At the r2SCAN+rVV10 level, one H2 molecule in WO₃ in the amorphous state (at one cell's lowest site, centred 2.74 Å from the nearest atom of the undisturbed glass, closest contact H to O 2.68 Å, at rest) (remark: a learned potential made the glass; its cells are open ones, with large voids) shows a highest harmonic frequency of the guest (host atoms fixed) of 4310 cm⁻¹, a 2nd largest harmonic wavenumber of the guest species with the host immobilized of 490 cm⁻¹, an ω_harm of the guest (3rd highest mode, fixed host) of 240 cm⁻¹, a 4th highest harmonic frequency of the guest (host atoms fixed) of 200 cm⁻¹ and a 5th highest harmonic frequency of the guest (host atoms fixed) of 130 cm⁻¹.
At the r2SCAN+rVV10 level, one triplet O2 molecule in Hf₂Si₂O₅N₂ in the amorphous state (at one cell's bottleneck, in a ring of 6 Si, 4 N and 2 O atoms, centred 2.14 Å from the nearest atom of the undisturbed glass, closest contact O to O 2.30 Å, at the transition state) (remark: a learned potential made the glass; the search can miss sites where the gas takes an electron or reacts; for the intact gas, which may also react with the glass) shows a highest harmonic frequency of the guest (host atoms fixed) of 1560 cm⁻¹, a 2nd largest harmonic wavenumber of the guest species with the host immobilized of 330 cm⁻¹, an ω_harm of the guest (3rd highest mode, fixed host) of 320 cm⁻¹, a 4th highest harmonic frequency of the guest (host atoms fixed) of 290 cm⁻¹ and a 5th highest harmonic frequency of the guest (host atoms fixed) of 160 cm⁻¹.
At the r2SCAN+rVV10 level, one NH3 molecule in GeSe₂ in the amorphous state (at one cell's lowest site, centred 2.79 Å from the nearest atom of the undisturbed glass, closest contact N to Ge 1.99 Å, at rest) (remark: a learned potential made the glass; bonds of the glass change) shows a 7th highest harmonic frequency of the guest (host atoms fixed) of 840 cm⁻¹, a 8th highest harmonic frequency of the guest (host atoms fixed) of 810 cm⁻¹, a 9th highest harmonic frequency of the guest (host atoms fixed) of 440 cm⁻¹, a 10th highest harmonic frequency of the guest (host atoms fixed) of 240 cm⁻¹, a 11th highest harmonic frequency of the guest (host atoms fixed) of 240 cm⁻¹ and a 12th highest harmonic frequency of the guest (host atoms fixed) of 180 cm⁻¹.
At the r2SCAN+rVV10 level, one N2 molecule in a-SiOₓ (x = 1.75, Si₄₀O₇₀ model) (at one cell's lowest site, centred 3.17 Å from the nearest atom of the undisturbed glass, closest contact N to O 3.17 Å, at rest) (remark: the glass is a bond-switching model) shows a highest harmonic frequency of the guest (host atoms fixed) of 2490 cm⁻¹, a 2nd largest harmonic wavenumber of the guest species with the host immobilized of 110 cm⁻¹, an ω_harm of the guest (3rd highest mode, fixed host) of 110 cm⁻¹, a 4th highest harmonic frequency of the guest (host atoms fixed) of 60 cm⁻¹, a 5th highest harmonic frequency of the guest (host atoms fixed) of 50 cm⁻¹ and a 6th highest harmonic frequency of the guest (host atoms fixed) of 40 cm⁻¹.